First-principles data

tetragonal ordered LiBr0.5I0.5 (space group P4/mmm, no. 123) | PET-OMat-S (machine-learned potential) | Hill shear modulus: 13.93 GPa | Young's modulus (Voigt–Reuss–Hill average): 34.33 GPa | elastic constant C11: 42.09 GPa | elastic constant C12: 7.51 GPa | elastic constant C13: 13.99 GPa | elastic constant C33: 37.26 GPa
monoclinic Ni3Ge4 (space group C2/m, no. 12) | PBEsol | near-Fermi-level density of states (DOS, window half-width ≈ 0.2 eV): 0.391 states/eV per atom
tetragonal Y5CoAg4 (space group P4/mmm, no. 123) | PBEsol+DMFT | largest persistent d-electron local moment in the paramagnet: 0.693 μB | maximum instantaneous local moment of a d shell: 1.574 μB | quasiparticle mass enhancement 1/Z: 1.454
KInBr3 (space group R3) | PBEsol | cell volume per atom: 35.2 Å³/atom
monoclinic Ti2P2O9 (space group P21/c, no. 14), under uniaxial strain of -0.8% in the [010] direction | r2SCAN | energy difference ΔE with respect to the unstrained lattice: 0.216 meV atom⁻¹ | longitudinal stress in uniaxial tension (+) or compression (−): -0.555 GPa
orthorhombic Ti2CoIrGe2 (space group Pmc21, no. 26) | PET-OMat-S (machine-learned potential) | Hill shear modulus: 69.08 GPa | Young's modulus (Voigt–Reuss–Hill average): 182.7 GPa | ν_VRH: 0.322 | polycrystalline longitudinal elastic wave velocity vl: 5.330 km/s | polycrystalline transverse sound velocity: 2.730 km/s | elastic Debye temperature θD: 371.7 K
rhombohedral K4MgAsP (space group R3m, no. 160) | HSE06@PBE | calculated VBM–CBM gap: 1.07 eV
niccolite (nickel arsenide) | LDA (VWN) | near-Fermi-level density of states (DOS, window half-width ≈ 0.2 eV): 0.576 states/eV per atom | average vF: 5.411 10⁵ m/s